First-principles data

r2SCAN predicts that an In atom (bonded to 5 O; 3.12 Å from the defect) at interstitial H (charge +1; as a hydroxyl; nearest metals In at 2.6 Å, In at 2.6 Å, In at 2.7 Å, In at 3.1 Å and In at 3.3 Å) in amorphous InGaZnO_x (In/Ga/Zn molar ratio 3/1/2) (remark: not checked against measurements; a learned potential made the glass; without the cell's charged background, about 0.2 eV higher per unit of positive charge; with the core hole its sign may differ) has an initial-state In 1s binding-energy shift (relative to its element's mean in the defect-free film) of 0.17 eV and an initial-state In 1s binding-energy shift (relative to the same atom without the defect) of -0.01 eV.
rev-vdW-DF2 gives an adlayer of NO on N/Ti-terminated TiN(100) (1.07 nm² cell) (remark: not checked against measurements; the surface itself rearranges) a mean adsorption energy per adsorbate (negative if bound) (13.0 per nm²) of -1.54 eV and a mean adsorption energy per adsorbate (negative if bound) (14.9 per nm²) of -1.43 eV.
PBEsol ΔSCF on r2SCAN+rVV10 geometries predicts that an Al atom (bonded to O and 2 C, and to 2 Ir of the surface) of intact adsorbed AlMe2(OiPr) on clean Ir(111) surface (adsorption density 0.98 nm⁻²) (remark: its lab check passed, but had no case like this; partly dissociated, with a bond stretched by over 18%; its calibration, in a metal, may not carry over) has a core-level Al 2p3/2 binding energy (from the Fermi level, calibrated to one measured line) of 72.83 eV.
B2GP-PLYP-D3(BJ)//ωB97X-D3(BJ) predicts that gaseous AsMe2 (name: dimethylarsenic) (remark: not checked against measurements) has a vertical ionization energy of 7.94 eV, a vertical electron affinity of 0.50 eV, an adiabatic electron affinity of 0.60 eV and an anion vertical detachment energy of 0.60 eV.
r2SCAN predicts that Ba-doped polar orthorhombic ZrO2 (Pca2₁) with Ba on 3.12% of cation sites and charge-compensating vacancies on 1.56% of O sites ((001) thin film under 0% epitaxial strain, equal biaxial, one Zr31BaO63 SQS supercell, single-domain, Cartesian 1 along the longest lattice vector of the polar cell, 3 along +P with fluorite as the zero of polarization) (remark: not checked against measurements) has an elastic constant C11 of 333 GPa, an elastic constant C22 of 350 GPa, an elastic constant C33 of 356 GPa, an elastic constant C23 of 116 GPa, an elastic constant C13 of 97 GPa and an elastic constant C12 of 123 GPa.
optB88-vdW//rev-vdW-DF2 gives the reaction MoO2(acac)2* + O* → MoO2(CH3C(O)CHC(CH2)O)(acac)* + OH* on Mo(321) (acac: acetylacetonate) (remark: this method puts whole depositions too far uphill) a reaction energy (each species adsorbed separately) of -0.94 eV.
rev-vdW-DF2 predicts that the dissociation step *CH3C(C)CHC(C)CH3 → *CH3C(C)CH + *CH3CC on O/Ru(0001) with 9.8 O atoms per nm² already on the surface (A = 1.02 nm²) (remark: not checked against measurements) has a reaction energy (each species adsorbed separately) of 1.13 eV.
HSE06 gives an O vacancy near the interface of SiO2 on Si3N4 (layer: amorphous SiO2, distance from interface 2: 2.6 Å, bonded atoms: 2 Si, Fermi level: VBM of a-Si3N4, reference: O2 molecules) (remark: one site in one model; not checked against measurements) a formation energy (charge +1) of 4.51 eV and a formation energy (charge 0) of 4.63 eV.